Simulation summary

## 4H-silicon carbide (P63mc, no. 186), Sc_Si, 4H, Si(k) site, q = -1
PBEsol results
remark: from a small supercell, whose images affect the defect strongly
distance from Sc to C (the 3 nearest C): 2.09 Å
stretching force constant between Sc and C (the 3 nearest C): 11.2 eV/Å²
distance from Sc to C (the 4th nearest C): 2.13 Å
stretching force constant between Sc and C (the 4th nearest C): 9.4 eV/Å²

## gaseous CH2FCF3, name: 1,1,1,2-tetrafluoroethane
ωB97M-V//ωB97X-D3(BJ) results
change in the cation's energy on relaxing from the neutral's geometry: -1.33 eV

## a-MoO3 with 4.1 OH/nm² (Mo native oxide model), reaction O-H* + HfCpCl3 → O-HfCl3* + CpH (HfCpCl3 = trichloro(cyclopentadienyl)hafnium), in-plane cell area 1.46 nm²
r²SCAN+rVV10 results
remark: one patch of a glass that a learned potential made
H-C distance at the transition state (a bond that the reaction forms): 1.34 Å
Hf-O distance at the transition state (a bond that the reaction forms): 2.22 Å
O-H distance at the transition state (a bond that the reaction breaks): 1.31 Å
lower bound on the transition state's imaginary frequency: 1065 cm-1

## 180° (11-20) domain wall in the R3c phase of LiNb0.364Ta0.636O3, the Y wall, one random arrangement of 220 sites
PBEsol on r²SCAN+rVV10 geometries results
remark: not checked against measurements
wall energy: 91 mJ/m²
mean barrier for the wall to move one step, held flat: 24 mJ/m²

## gas-phase dissociative electron attachment e⁻ + Ti(iPr)(OMe)3 → Ti(OMe)3 + iPr⁻
ωB97M-V//ωB97X-D3(BJ) results
remark: not checked against measurements
thermochemical threshold energy at 0 K: 2.30 eV

## reaction RuO(PhEt)* → RuO* + PhEt* on Ru(10-15), PhEt: ethylbenzene
rev-vdW-DF2 results
remark: this method puts whole depositions too far uphill
reaction energy (each species adsorbed separately): -0.36 eV

## amorphous SiO2 with 4.1 OH/nm², reaction O-H* + Mo(cht)(CO)3 → O-Mo(CO)3(cht·H)* (Mo(cht)(CO)3 = tricarbonyl(cycloheptatriene)molybdenum) at a full inhibitor layer of trimethoxy(propyl)silane (bound by Si(nPr)(OMe)3 + H* → SiC5H13O2* + CH4O; 2.8 per nm²), in-plane cell area 1.45 nm²
ωB97M-V//r²SCAN+rVV10 results
remark: not checked against measurements; from a constrained structure, not a true saddle; one patch of a glass that a learned potential made; the slab has a lower form
transition-state energy (relative to the separated reactants): 2.29 eV
activation barrier (from the adsorbed state): 2.94 eV
shift of the transition-state energy by the inhibitor (inhibited less uninhibited surface, each at its best site): 2.26 eV

## amorphous In-Ga-Zn-O (In:Ga:Zn = 1:1:2), In atom (bonded to 6 O at 2.01 to 2.41 Å), pristine structure from quench run 5
LAK on r²SCAN geometries results
remark: such values missed their lab check, which had only other elements; a learned potential made the glass; the sign means little, as η is near 1
quadrupole coupling C_Q of ¹¹⁵In: 280 MHz

## As substituting for Si at the Σ5 (310)[001] symmetric tilt grain boundary in diamond-cubic Si, charge +1, GB area of 0.94 nm² per solute atom
r2SCAN results
remark: not checked against measurements; no finite-size charge correction
segregation energy from a substitutional site in bulk Si (negative if bound) (most stable site): -0.14 eV

## splitting of chemisorbed PF3 into adsorbed PF2 and a fluorine adatom on Si-terminated CoSi2(111)
rev-vdW-DF2 results
remark: this method missed its lab check
activation barrier from the adsorbed reactant: 0.97 eV
energy of the transition state relative to the gas-phase reactant: -0.26 eV

## the aqueous half-reaction [SnCl(OH)4(H2O)]⁻ + 2 H⁺ + 2 e⁻ ⇌ [SnCl(OH)2]⁻ + 3 H2O
r²SCAN-D4/SMD//B3LYP-D4 with no outer waters results
remark: the same calculation in ωB97M-V/SMD missed its lab check; the method's mean absolute error on like measurements is 0.26 V
standard reduction potential vs SHE: 0.22 V

## product complex for the gas-phase abstraction reaction RuCl4 + SiH3 → RuCl3 + SiH3Cl, 2S+1 = 2
ωB97X-D3(BJ) results
total Hirshfeld charge on the first reactant's atoms: -0.32 e
net spin population on the first reactant's atoms: 1.01